Relaxed structures from a DFT study of the reaction O-B(OEt)2* + H2O → O-B(OH)(OEt)* + EtOH (co-reactant's ligand exchange; following O-H* + B(OEt)3 → O-B(OEt)2* + EtOH; the grafted B is bonded to one O of the surface) on α-cristobalite SiO2(101) with 4.9 single silanols per nm²

They can include metastable forms, forms that only their symmetry keeps from distorting, and reference structures, such as a clean host or a free molecule. Many lattices were held, and may come from another functional. Learned potentials proposed many of the starting structures, and made any amorphous part.

A slab (1 B, 4 C, 27 H, 67 O and 32 Si atoms), relaxed in r2SCAN+rVV10 with the first 40 atoms held:
131
Lattice="12.8567 0 0 -2.0524 12.6918 0 0 0 25" pbc="T T F"
H 7.08 2.814 6
H 3.353 5.987 6
H -0.375 9.16 6
H 8.755 12.333 6
H 1.73 0.184 6.474
H 10.859 3.357 6.474
H 7.132 6.53 6.474
H 3.405 9.703 6.474
O 5.86 1.102 7.332
O 2.133 4.275 7.332
O 11.262 7.448 7.332
O 7.535 10.621 7.332
Si 6.589 2.542 7.355
Si 2.862 5.715 7.355
Si -0.866 8.888 7.355
Si 8.264 12.061 7.355
Si 2.254 0.295 7.843
O 9.267 0.518 7.774
Si 11.383 3.467 7.843
O 5.539 3.691 7.774
Si 7.656 6.64 7.843
O 1.812 6.864 7.774
Si 3.929 9.813 7.843
O 10.941 10.037 7.774
O 0 2.816 7.898
O 9.129 5.989 7.898
O 5.402 9.162 7.898
O 1.675 12.335 7.898
Si 5.232 0.017 8.345
O 2.383 1.84 8.29
Si 1.505 3.19 8.345
O 11.512 5.013 8.29
Si 10.634 6.363 8.345
O 7.785 8.186 8.29
Si 6.907 9.536 8.345
O 4.058 11.358 8.29
O 7.806 2.577 8.414
O 4.078 5.75 8.414
O 0.351 8.923 8.414
O 9.481 12.096 8.414
Si 9.1 1.719 8.849
O 10.409 2.668 8.867
Si 5.381 4.894 8.851
O 6.682 5.851 8.864
Si 1.65 8.065 8.853
O 2.954 9.02 8.867
Si 10.777 11.241 8.856
O -0.77 12.187 8.867
O 5.247 0.62 9.844
O 1.555 3.802 9.838
O 10.674 7.004 9.824
O 6.954 10.177 9.82
O 8.837 1.153 10.335
O 5.205 4.331 10.354
O 1.454 7.485 10.351
O 10.549 10.703 10.365
O 0.115 2.108 11.234
O 9.254 5.292 11.215
O 5.466 8.505 11.193
Si 6.269 9.912 11.248
Si 4.618 0.395 11.312
Si 0.898 3.525 11.283
Si 10.018 6.721 11.264
O 1.745 11.686 11.327
O -0.131 4.733 11.601
O 8.98 7.909 11.611
O 5.254 11.119 11.577
O 3.634 1.625 11.654
Si 9.382 1.322 11.849
O 10.852 0.674 11.941
Si 5.695 4.552 11.882
Si 1.925 7.677 11.888
Si 11.023 10.866 11.904
O 7.164 3.933 12.128
O 3.41 7.094 12.127
O -0.359 10.235 12.082
O 9.528 2.878 12.267
O 5.811 6.12 12.263
O 2.012 9.242 12.29
O 5.791 0.385 12.426
Si 12.35 1.111 12.361
O 2.04 3.547 12.43
Si 8.72 4.271 12.364
O 11.18 6.732 12.39
Si 4.956 7.484 12.351
O 7.417 9.896 12.387
Si 1.173 10.617 12.399
O -1.721 12.409 12.389
Si -0.365 5.85 12.749
O 8.371 0.539 12.837
Si 3.402 2.752 12.799
O 4.641 3.794 12.836
O 0.899 6.862 12.841
Si 8.734 9.032 12.752
O 9.999 10.036 12.847
Si 5.065 12.21 12.762
O 12.397 1.889 13.777
O 8.953 4.976 13.819
O 5.167 8.21 13.802
O 1.291 11.241 13.882
H -0.448 4.175 14.222
H 9.858 4.924 14.162
O -0.699 5.109 14.16
H 6.068 8.166 14.156
O 8.382 8.301 14.166
H 4.989 10.492 14.193
O 4.859 11.449 14.179
O 3.2 2.084 14.259
H 8.702 7.397 14.282
H 0.036 1.426 14.51
H 3.812 1.363 14.555
H 2.327 8.747 14.697
H -0.1 9.285 15.044
B 2.02 11.414 15.035
H 1.884 1.21 15.13
H -0.781 12.502 15.063
O 4.44 0.012 15.323
H 6.673 1.472 15.286
O 1.135 0.676 15.465
H 0.289 7.711 15.748
C 1.962 9.048 15.682
C 0.479 8.785 15.826
O 2.302 10.428 15.914
H 5.36 2.421 16.013
C 6.043 1.582 16.172
H 2.526 8.486 16.43
C 5.291 0.305 16.456
H 3.919 12.157 16.6
H 0.121 9.129 16.8
H 6.688 1.826 17.02
H 4.653 0.398 17.341

A slab (1 B, 4 C, 27 H, 67 O and 32 Si atoms), relaxed in r2SCAN+rVV10 with the first 40 atoms held:
131
Lattice="12.8567 0 0 -2.0524 12.6918 0 0 0 25" pbc="T T F"
H 7.08 2.814 6
H 3.353 5.987 6
H -0.375 9.16 6
H 8.755 12.333 6
H 1.73 0.184 6.474
H 10.859 3.357 6.474
H 7.132 6.53 6.474
H 3.405 9.703 6.474
O 5.86 1.102 7.332
O 2.133 4.275 7.332
O 11.262 7.448 7.332
O 7.535 10.621 7.332
Si 6.589 2.542 7.355
Si 2.862 5.715 7.355
Si -0.866 8.888 7.355
Si 8.264 12.061 7.355
Si 2.254 0.295 7.843
O 9.267 0.518 7.774
Si 11.383 3.467 7.843
O 5.539 3.691 7.774
Si 7.656 6.64 7.843
O 1.812 6.864 7.774
Si 3.929 9.813 7.843
O 10.941 10.037 7.774
O 0 2.816 7.898
O 9.129 5.989 7.898
O 5.402 9.162 7.898
O 1.675 12.335 7.898
Si 5.232 0.017 8.345
O 2.383 1.84 8.29
Si 1.505 3.19 8.345
O 11.512 5.013 8.29
Si 10.634 6.363 8.345
O 7.785 8.186 8.29
Si 6.907 9.536 8.345
O 4.058 11.358 8.29
O 7.806 2.577 8.414
O 4.078 5.75 8.414
O 0.351 8.923 8.414
O 9.481 12.096 8.414
Si 9.1 1.719 8.848
O 10.409 2.668 8.866
Si 5.381 4.895 8.851
O 6.682 5.851 8.864
Si 1.651 8.065 8.853
O 2.954 9.02 8.867
Si 10.777 11.24 8.855
O -0.77 12.187 8.868
O 5.244 0.615 9.846
O 1.556 3.802 9.838
O 10.675 7.006 9.822
O 6.954 10.177 9.82
O 8.84 1.154 10.335
O 5.207 4.333 10.354
O 1.454 7.49 10.353
O 10.545 10.699 10.362
O 0.118 2.112 11.241
O 9.253 5.296 11.212
O 5.459 8.511 11.194
Si 6.267 9.916 11.247
Si 4.62 0.399 11.317
Si 0.902 3.528 11.286
Si 10.017 6.724 11.262
O 1.739 11.696 11.348
O -0.125 4.739 11.601
O 8.979 7.911 11.608
O 5.256 11.127 11.572
O 3.641 1.635 11.655
Si 9.387 1.327 11.847
O 10.856 0.677 11.94
Si 5.697 4.558 11.882
Si 1.926 7.684 11.89
Si 11.02 10.862 11.9
O 7.165 3.938 12.129
O 3.409 7.096 12.127
O -0.363 10.227 12.071
O 9.532 2.883 12.264
O 5.813 6.127 12.26
O 2.014 9.25 12.292
O 5.795 0.387 12.428
Si 12.355 1.109 12.363
O 2.044 3.553 12.433
Si 8.721 4.275 12.363
O 11.178 6.734 12.389
Si 4.954 7.489 12.352
O 7.414 9.897 12.387
Si 1.162 10.618 12.406
O -1.716 12.406 12.38
Si -0.365 5.855 12.749
O 8.375 0.547 12.836
Si 3.407 2.76 12.802
O 4.643 3.805 12.839
O 0.896 6.872 12.842
Si 8.731 9.032 12.751
O 9.995 10.038 12.846
Si 5.073 12.215 12.761
O 12.408 1.871 13.787
O 8.957 4.981 13.817
O 5.164 8.212 13.804
O 1.25 11.227 13.902
H -0.439 4.184 14.231
H 9.862 4.93 14.159
O -0.702 5.114 14.16
H 6.067 8.178 14.153
O 8.38 8.299 14.164
H 4.96 10.49 14.188
O 4.888 11.454 14.179
O 3.21 2.089 14.261
H 8.695 7.394 14.277
H 0.051 1.393 14.507
H 3.822 1.365 14.548
H 1.657 8.863 14.67
B 2.049 11.401 15.012
H -0.722 12.471 14.958
H 1.9 1.183 15.13
H 6.678 1.495 15.24
O 4.463 0.002 15.297
O 1.166 0.608 15.426
C 1.966 9.048 15.701
O 2.412 10.405 15.848
H 2.832 8.415 15.908
H 5.363 2.418 15.996
C 6.059 1.587 16.137
C 5.328 0.297 16.419
H -0.032 9.398 16.436
H 3.972 12.158 16.545
H 0.519 7.719 16.561
C 0.831 8.763 16.655
H 6.713 1.83 16.977
H 4.702 0.373 17.314
H 1.136 8.942 17.689

A slab (1 B, 4 C, 27 H, 67 O and 32 Si atoms), relaxed in r2SCAN+rVV10 with the first 40 atoms held:
131
Lattice="12.8567 0 0 -2.0524 12.6918 0 0 0 25" pbc="T T F"
H 7.08 2.814 6
H 3.353 5.987 6
H -0.375 9.16 6
H 8.755 12.333 6
H 1.73 0.184 6.474
H 10.859 3.357 6.474
H 7.132 6.53 6.474
H 3.405 9.703 6.474
O 5.86 1.102 7.332
O 2.133 4.275 7.332
O 11.262 7.448 7.332
O 7.535 10.621 7.332
Si 6.589 2.542 7.355
Si 2.862 5.715 7.355
Si -0.866 8.888 7.355
Si 8.264 12.061 7.355
Si 2.254 0.294 7.843
O 9.266 0.518 7.774
Si 11.383 3.467 7.843
O 5.539 3.691 7.774
Si 7.656 6.64 7.843
O 1.812 6.864 7.774
Si 3.929 9.813 7.843
O 10.942 10.037 7.774
O 0 2.816 7.898
O 9.129 5.989 7.898
O 5.402 9.162 7.898
O 1.675 12.335 7.898
Si 5.232 0.017 8.345
O 2.383 1.84 8.29
Si 1.505 3.19 8.345
O 11.512 5.013 8.29
Si 10.634 6.363 8.345
O 7.785 8.186 8.29
Si 6.907 9.536 8.345
O 4.058 11.358 8.29
O 7.806 2.577 8.414
O 4.078 5.75 8.414
O 0.351 8.923 8.414
O 9.48 12.096 8.414
Si 1.644 8.064 8.846
Si 10.78 11.24 8.846
Si 9.109 1.721 8.855
O 10.41 2.678 8.864
Si 5.377 4.891 8.859
O 6.68 5.849 8.866
O 2.955 9.013 8.871
O -0.771 12.19 8.869
O 5.259 0.641 9.836
O 1.543 3.859 9.807
O 10.677 7.016 9.82
O 6.921 10.126 9.85
O 1.371 7.477 10.324
O 10.56 10.664 10.339
O 8.958 1.159 10.363
O 5.197 4.317 10.361
O 0.173 2.128 11.208
O 9.229 5.337 11.21
Si 4.655 0.393 11.312
Si 0.907 3.572 11.253
Si 10.027 6.743 11.262
Si 6.312 9.925 11.331
O 1.859 11.645 11.313
O 5.519 8.523 11.421
O -0.155 4.736 11.612
O 9.008 7.942 11.631
O 3.611 1.575 11.663
O 5.338 11.163 11.668
Si 1.939 7.627 11.828
Si -1.728 10.853 11.841
Si 9.472 1.382 11.886
Si 5.684 4.513 11.898
O 3.404 6.964 11.893
O -0.265 10.193 11.97
O 10.947 0.772 12.126
O 7.17 3.913 12.114
O -1.592 12.407 12.248
O 9.577 2.951 12.268
O 5.787 6.072 12.305
O 2.094 9.181 12.251
O 5.839 0.44 12.412
Si 12.505 1.109 12.362
O 2.083 3.627 12.353
Si 8.709 4.308 12.357
O 11.187 6.748 12.39
Si 4.872 7.406 12.41
O 7.519 9.957 12.421
Si 1.259 10.56 12.353
Si -0.359 5.87 12.75
Si 3.367 2.733 12.778
O 0.926 6.85 12.83
Si 8.842 9.092 12.75
O 10.116 10.074 12.838
Si 5.116 12.3 12.807
O 8.437 0.614 12.855
O 4.665 3.699 12.856
O -0.094 1.798 13.817
O 8.915 5.032 13.811
O 1.323 11.163 13.839
O 4.713 7.919 13.924
H 0.834 1.801 14.111
O 2.928 2.093 14.197
H 9.818 4.986 14.161
O -0.706 5.166 14.179
H 8.646 7.431 14.243
O 8.612 8.398 14.221
H -0.35 4.28 14.324
O 4.851 11.65 14.261
H 5.339 8.502 14.394
H 3.442 1.336 14.571
H 5.487 11.005 14.617
H 2.329 8.831 14.719
B 1.938 11.428 15.03
H 7.262 9.18 15.063
H -0.12 9.271 15.135
O 4.249 0.058 15.301
H 6.324 1.716 15.283
O 6.393 9.553 15.328
H 0.355 7.676 15.733
C 1.96 9.095 15.712
C 0.496 8.751 15.873
H 4.938 2.546 16.015
O 2.217 10.49 15.964
C 5.689 1.768 16.171
H 6.314 9.422 16.278
C 5.049 0.429 16.443
H 2.567 8.551 16.44
H 3.751 12.347 16.598
H 0.143 9.02 16.872
H 6.311 2.059 17.022
H 4.397 0.461 17.323

A slab (1 B, 2 C, 21 H, 66 O and 32 Si atoms), relaxed in r2SCAN+rVV10 with the first 40 atoms held:
122
Lattice="12.8567 0 0 -2.0524 12.6918 0 0 0 25" pbc="T T F"
H 7.08 2.814 6
H 3.353 5.987 6
H -0.375 9.16 6
H 8.755 12.333 6
H 1.73 0.184 6.474
H 10.859 3.357 6.474
H 7.132 6.53 6.474
H 3.405 9.703 6.474
O 5.86 1.102 7.332
O 2.133 4.275 7.332
O 11.262 7.448 7.332
O 7.535 10.621 7.332
Si 6.589 2.542 7.355
Si 2.862 5.715 7.355
Si -0.866 8.888 7.355
Si 8.264 12.061 7.355
Si 2.254 0.295 7.843
O 9.267 0.518 7.774
Si 11.383 3.467 7.843
O 5.539 3.691 7.774
Si 7.656 6.64 7.843
O 1.812 6.864 7.774
Si 3.929 9.813 7.843
O 10.941 10.037 7.774
O 0 2.816 7.898
O 9.129 5.989 7.898
O 5.402 9.162 7.898
O 1.675 12.335 7.898
Si 5.232 0.017 8.345
O 2.383 1.84 8.29
Si 1.505 3.19 8.345
O 11.512 5.013 8.29
Si 10.634 6.363 8.345
O 7.785 8.186 8.29
Si 6.907 9.536 8.345
O 4.058 11.358 8.29
O 7.806 2.577 8.414
O 4.078 5.75 8.414
O 0.351 8.923 8.414
O 9.481 12.096 8.414
Si 9.111 1.723 8.846
Si 10.774 11.237 8.849
O 10.409 2.681 8.862
Si 5.378 4.892 8.857
O 6.68 5.848 8.865
Si 1.648 8.067 8.852
O 2.956 9.017 8.87
O -0.771 12.183 8.868
O 1.544 3.842 9.814
O 10.683 7.014 9.817
O 6.921 10.15 9.837
O 5.261 0.606 9.857
O 8.957 1.15 10.343
O 10.505 10.666 10.334
O 5.189 4.32 10.359
O 1.415 7.515 10.355
O 0.173 2.087 11.202
O 9.196 5.339 11.18
Si 10.004 6.741 11.248
Si 4.631 0.329 11.319
Si 0.901 3.534 11.255
O 5.49 8.495 11.297
Si 6.288 9.909 11.3
O 1.788 11.599 11.269
O -0.164 4.697 11.605
O 8.991 7.942 11.595
O 3.612 1.528 11.686
O 5.3 11.133 11.655
Si 9.456 1.393 11.864
Si 5.674 4.505 11.897
Si 1.906 7.64 11.89
O -0.353 10.145 11.938
Si 11.038 10.82 11.852
O 3.387 7.034 12.048
O 10.92 0.767 12.125
O 7.16 3.911 12.114
O 9.579 2.962 12.229
Si 8.702 4.312 12.338
O 5.765 6.067 12.306
Si 1.145 10.561 12.329
O -1.644 12.369 12.275
Si 12.48 1.087 12.364
O 2.076 3.579 12.358
O 11.159 6.712 12.38
Si 4.912 7.437 12.385
O 2.006 9.188 12.385
O 7.458 9.909 12.413
O 5.767 0.294 12.475
Si -0.396 5.824 12.744
O 8.378 0.662 12.802
Si 3.367 2.698 12.788
O 4.656 3.679 12.846
O 0.885 6.812 12.833
Si 8.768 9.035 12.772
O 10.037 10.038 12.849
Si 5.139 12.264 12.813
O -0.123 1.803 13.807
O 8.922 5.026 13.792
O 1.159 11.267 13.79
O 4.942 8.097 13.871
H 0.796 1.785 14.126
H 9.823 4.971 14.143
O 2.944 2.077 14.221
O -0.755 5.103 14.16
H 8.686 7.348 14.237
H 5.805 8.315 14.247
O 8.47 8.288 14.181
H -0.433 4.2 14.282
O 5.187 11.658 14.301
H 3.422 1.314 14.609
H 2.831 9.582 14.643
H 4.505 11.038 14.61
B 2.072 11.405 14.793
H 6.367 1.459 15.178
O 2.93 10.394 15.159
O 2.123 12.615 15.413
H 5.088 2.364 16.019
C 5.811 1.55 16.114
C 5.126 0.249 16.457
H 3.792 12.126 16.558
H 6.519 1.811 16.904
H 4.553 0.331 17.385

A slab (1 B, 2 C, 21 H, 66 O and 32 Si atoms), relaxed in r2SCAN+rVV10 with the first 40 atoms held:
122
Lattice="12.8567 0 0 -2.0524 12.6918 0 0 0 25" pbc="T T F"
H 7.08 2.814 6
H 3.353 5.987 6
H -0.375 9.16 6
H 8.755 12.333 6
H 1.73 0.184 6.474
H 10.859 3.357 6.474
H 7.132 6.53 6.474
H 3.405 9.703 6.474
O 5.86 1.102 7.332
O 2.133 4.275 7.332
O 11.262 7.448 7.332
O 7.535 10.621 7.332
Si 6.589 2.542 7.355
Si 2.862 5.715 7.355
Si -0.866 8.888 7.355
Si 8.264 12.061 7.355
Si 2.254 0.295 7.843
O 9.267 0.518 7.774
Si 11.383 3.467 7.843
O 5.539 3.691 7.774
Si 7.656 6.64 7.843
O 1.812 6.864 7.774
Si 3.929 9.813 7.843
O 10.941 10.037 7.774
O 0 2.816 7.898
O 9.129 5.989 7.898
O 5.402 9.162 7.898
O 1.675 12.335 7.898
Si 5.232 0.017 8.345
O 2.383 1.84 8.29
Si 1.505 3.19 8.345
O 11.512 5.013 8.29
Si 10.634 6.363 8.345
O 7.785 8.186 8.29
Si 6.907 9.536 8.345
O 4.058 11.358 8.29
O 7.806 2.577 8.414
O 4.078 5.75 8.414
O 0.351 8.923 8.414
O 9.481 12.096 8.414
Si 9.111 1.723 8.846
Si 10.773 11.237 8.848
O 10.409 2.681 8.863
Si 5.378 4.892 8.857
O 6.68 5.847 8.865
Si 1.647 8.066 8.851
O 2.955 9.016 8.87
O -0.771 12.183 8.869
O 1.544 3.838 9.817
O 10.684 7.014 9.817
O 6.919 10.15 9.838
O 5.264 0.609 9.855
O 8.958 1.148 10.343
O 10.504 10.661 10.331
O 5.189 4.321 10.359
O 1.412 7.511 10.352
O 0.177 2.08 11.206
O 9.211 5.326 11.176
Si 10.009 6.733 11.248
Si 4.634 0.325 11.315
Si 0.906 3.526 11.26
O 5.501 8.486 11.299
Si 6.292 9.903 11.304
O 1.797 11.591 11.255
O -0.159 4.688 11.615
O 8.989 7.927 11.599
O 3.61 1.517 11.687
O 5.298 11.119 11.668
Si 11.043 10.81 11.846
Si 9.459 1.383 11.866
Si 5.678 4.499 11.896
Si 1.91 7.634 11.884
O -0.345 10.137 11.923
O 3.391 7.026 12.033
O 10.924 0.757 12.123
O 7.165 3.908 12.107
O 9.58 2.951 12.237
Si 8.708 4.304 12.336
O 5.766 6.06 12.315
Si 1.152 10.555 12.315
O -1.639 12.358 12.272
Si 12.484 1.076 12.365
O 2.081 3.567 12.364
O 11.166 6.709 12.379
Si 4.912 7.429 12.383
O 2.014 9.182 12.378
O 7.467 9.904 12.412
O 5.769 0.293 12.471
Si -0.39 5.822 12.747
O 8.384 0.646 12.803
Si 3.374 2.687 12.791
O 4.664 3.667 12.844
O 0.892 6.809 12.833
Si 8.774 9.026 12.772
O 10.048 10.024 12.845
Si 5.135 12.259 12.818
O -0.119 1.785 13.811
O 8.924 5.024 13.787
O 1.164 11.266 13.771
O 4.926 8.093 13.869
H 0.799 1.765 14.13
H 9.825 4.971 14.142
O 2.958 2.069 14.227
O -0.751 5.111 14.168
H 8.682 7.34 14.235
O 8.482 8.284 14.185
H -0.418 4.214 14.303
H 5.783 8.317 14.253
O 5.168 11.66 14.311
H 3.434 1.312 14.626
H 2.823 9.561 14.64
H 4.493 11.032 14.613
B 2.046 11.376 14.803
O 2.903 10.365 15.171
O 2.072 12.565 15.466
H 5.378 2.147 16.087
H 3.955 12.44 16.337
C 5.003 0.09 16.598
C 4.998 1.561 16.927
H 3.991 1.909 17.166
H 2.578 12.18 17.432
H 5.642 1.746 17.79

A slab (1 B, 2 C, 21 H, 66 O and 32 Si atoms), relaxed in r2SCAN+rVV10 with the first 40 atoms held:
122
Lattice="12.8567 0 0 -2.0524 12.6918 0 0 0 25" pbc="T T F"
H 7.08 2.814 6
H 3.353 5.987 6
H -0.375 9.16 6
H 8.755 12.333 6
H 1.73 0.184 6.474
H 10.859 3.357 6.474
H 7.132 6.53 6.474
H 3.405 9.703 6.474
O 5.86 1.102 7.332
O 2.133 4.275 7.332
O 11.262 7.448 7.332
O 7.535 10.621 7.332
Si 6.589 2.542 7.355
Si 2.862 5.715 7.355
Si -0.866 8.888 7.355
Si 8.264 12.061 7.355
Si 2.254 0.295 7.843
O 9.267 0.518 7.774
Si 11.383 3.467 7.843
O 5.539 3.691 7.774
Si 7.656 6.64 7.843
O 1.812 6.864 7.774
Si 3.929 9.813 7.843
O 10.941 10.037 7.774
O 0 2.816 7.898
O 9.129 5.989 7.898
O 5.402 9.162 7.898
O 1.675 12.335 7.898
Si 5.232 0.017 8.345
O 2.383 1.84 8.29
Si 1.505 3.19 8.345
O 11.512 5.013 8.29
Si 10.634 6.363 8.345
O 7.785 8.186 8.29
Si 6.907 9.536 8.345
O 4.058 11.358 8.29
O 7.806 2.577 8.414
O 4.078 5.75 8.414
O 0.351 8.923 8.414
O 9.481 12.096 8.414
Si 1.651 8.065 8.85
Si 9.108 1.72 8.855
O 10.409 2.677 8.864
Si 5.378 4.892 8.855
O 6.681 5.848 8.865
O 2.953 9.022 8.867
Si 10.777 11.238 8.851
O -0.772 12.188 8.868
O 5.23 0.638 9.839
O 1.527 3.846 9.814
O 10.67 7.008 9.822
O 6.933 10.178 9.823
O 1.458 7.477 10.343
O 10.543 10.664 10.344
O 8.935 1.156 10.36
O 5.186 4.328 10.358
O 0.122 2.139 11.226
O 9.205 5.332 11.212
O 5.458 8.52 11.225
Si 4.595 0.419 11.307
Si 0.867 3.58 11.255
Si 9.989 6.75 11.255
Si 6.256 9.932 11.262
O 1.734 11.702 11.31
O -0.183 4.764 11.589
O 8.964 7.952 11.584
O 5.249 11.143 11.6
O 3.594 1.636 11.659
Si 9.41 1.369 11.897
Si 5.663 4.543 11.893
Si 1.924 7.685 11.878
Si 11.038 10.848 11.873
O -0.35 10.203 12.05
O 7.137 3.934 12.133
O 3.4 7.093 12.14
O 10.889 0.775 12.15
O 9.515 2.936 12.284
O 5.786 6.112 12.267
O 2.029 9.252 12.258
O -1.674 12.405 12.275
O 5.774 0.423 12.412
Si 12.445 1.12 12.38
O 2.033 3.646 12.367
Si 8.682 4.313 12.367
O 11.141 6.762 12.393
Si 4.946 7.485 12.369
O 7.414 9.932 12.392
Si 1.174 10.617 12.372
Si -0.396 5.889 12.737
Si 8.731 9.06 12.744
O 8.361 0.578 12.835
Si 3.338 2.78 12.787
O 0.876 6.888 12.823
O 10.002 10.059 12.838
Si 5.048 12.256 12.767
O 4.619 3.771 12.856
O -0.15 1.823 13.828
O 8.904 5.039 13.815
O 5.159 8.189 13.828
O 1.296 11.238 13.848
H 0.774 1.822 14.131
O 8.388 8.312 14.15
O 2.92 2.146 14.211
H 9.803 4.979 14.17
O -0.724 5.169 14.162
H 8.686 7.397 14.242
H 6.067 8.166 14.167
O 4.81 11.533 14.199
H -0.388 4.272 14.287
H 4.971 10.583 14.254
H 3.436 1.426 14.635
H 2.458 8.858 14.692
H -0.026 9.149 14.992
B 1.874 11.446 15.062
O 4.119 0.07 15.431
H 0.503 7.583 15.616
C 2.033 9.085 15.674
C 0.582 8.664 15.76
O 2.204 10.486 15.954
H 4.574 0.141 16.276
H 2.633 8.564 16.422
H 0.167 8.913 16.74

A slab (1 B, 2 C, 21 H, 66 O and 32 Si atoms), relaxed in r2SCAN+rVV10 with the first 40 atoms held:
122
Lattice="12.8567 0 0 -2.0524 12.6918 0 0 0 25" pbc="T T F"
H 7.08 2.814 6
H 3.353 5.987 6
H -0.375 9.16 6
H 8.755 12.333 6
H 1.73 0.184 6.474
H 10.859 3.357 6.474
H 7.132 6.53 6.474
H 3.405 9.703 6.474
O 5.86 1.102 7.332
O 2.133 4.275 7.332
O 11.262 7.448 7.332
O 7.535 10.621 7.332
Si 6.589 2.542 7.355
Si 2.862 5.715 7.355
Si -0.866 8.888 7.355
Si 8.264 12.061 7.355
Si 2.254 0.294 7.843
O 9.266 0.518 7.774
Si 11.383 3.467 7.843
O 5.539 3.691 7.774
Si 7.656 6.64 7.843
O 1.812 6.864 7.774
Si 3.929 9.813 7.843
O 10.942 10.037 7.774
O 0 2.816 7.898
O 9.129 5.989 7.898
O 5.402 9.162 7.898
O 1.675 12.335 7.898
Si 5.232 0.017 8.345
O 2.383 1.84 8.29
Si 1.505 3.19 8.345
O 11.512 5.013 8.29
Si 10.634 6.363 8.345
O 7.785 8.186 8.29
Si 6.907 9.536 8.345
O 4.058 11.358 8.29
O 7.806 2.577 8.414
O 4.078 5.75 8.414
O 0.351 8.923 8.414
O 9.48 12.096 8.414
Si 9.112 1.722 8.847
Si 10.773 11.237 8.848
O 10.41 2.681 8.864
Si 5.378 4.892 8.858
O 6.68 5.848 8.866
Si 1.647 8.066 8.851
O 2.956 9.016 8.87
O -0.771 12.183 8.87
O 1.544 3.837 9.818
O 10.683 7.015 9.817
O 6.92 10.154 9.837
O 5.268 0.611 9.854
O 8.958 1.146 10.343
O 10.504 10.659 10.331
O 5.191 4.321 10.36
O 1.412 7.51 10.351
O 0.18 2.081 11.212
O 9.218 5.326 11.181
Si 4.64 0.326 11.315
Si 0.91 3.527 11.264
Si 10.013 6.734 11.251
O 5.516 8.483 11.303
Si 6.299 9.905 11.305
O 1.804 11.592 11.254
O -0.153 4.69 11.624
O 8.992 7.926 11.607
O 3.614 1.517 11.689
O 5.3 11.116 11.674
Si 11.051 10.808 11.843
Si 9.463 1.38 11.864
Si 5.684 4.497 11.896
Si 1.918 7.634 11.88
O -0.338 10.135 11.915
O 3.4 7.026 12.023
O 10.928 0.751 12.117
O 7.172 3.904 12.101
O 9.587 2.947 12.233
Si 8.714 4.3 12.337
O 5.774 6.057 12.317
Si 1.159 10.553 12.311
O -1.632 12.356 12.269
Si 12.487 1.071 12.366
O 2.087 3.568 12.367
O 11.173 6.714 12.379
Si 4.92 7.426 12.381
O 2.023 9.182 12.374
O 7.479 9.915 12.408
O 5.776 0.296 12.47
O 8.389 0.647 12.805
Si 3.38 2.687 12.792
O 4.672 3.665 12.846
Si -0.383 5.83 12.751
O 0.903 6.812 12.834
Si 8.78 9.031 12.774
O 10.061 10.021 12.847
Si 5.14 12.26 12.821
O -0.123 1.77 13.817
O 8.926 5.01 13.792
O 1.166 11.261 13.77
O 4.927 8.087 13.869
H 0.793 1.749 14.14
O 2.968 2.068 14.23
H 9.824 4.95 14.152
O -0.745 5.129 14.176
O 8.474 8.299 14.189
H -0.382 4.25 14.337
H 8.699 7.363 14.257
H 5.782 8.301 14.261
O 5.17 11.67 14.317
H 3.439 1.302 14.617
H 2.839 9.556 14.6
H 4.497 11.038 14.617
B 2.059 11.368 14.793
O 2.918 10.352 15.144
H 6.345 1.413 15.433
O 2.09 12.556 15.454
H 5.006 2.266 16.237
C 5.729 1.452 16.334
C 5.035 0.133 16.562
H 3.701 12.007 16.651
H 6.381 1.673 17.183
H 4.416 0.155 17.464
